DFT results

Q: What does HSE06 give for C on the O site paired with C on the O site in ferroelectric orthorhombic HfO$_2$ (charge -1, spin 1/2, on the O site with 4 Hf at a mean 2.18 Å and the O site with 4 Hf at a mean 2.18 Å, about C1 symmetry, nucleus: Hf with 6 O at 2.05 to 2.42 Å and 1 C at 2.52 Å, 2.52 Å from the atom with the most spin) (remark: the electron may be partly the host's own)?
A: The net spin within the atom's Voronoi cell is 0.056 electrons, the s contribution to the site's PAW-sphere spin magnetisation is 0.002 electrons, the PAW-sphere p spin population of the atom is 0.004 electrons and the N$_d$↑ − N$_d$↓ in the atom's PAW sphere is 0.040 electrons.

Task: estimate the PBEsol on HSE06 geometries result for F on the C site paired with C on the Si site in 4H-SiC (4H polytype, charge 0, spin 1/2, on the hexagonal site of Si and the quasi-cubic site of C, about Cs symmetry, nucleus: F with 1 Si at 1.62 Å, part of the defect, 2.4 Å from the atom with the most spin).
Answer: net spin within the atom's Voronoi cell 0.014 electrons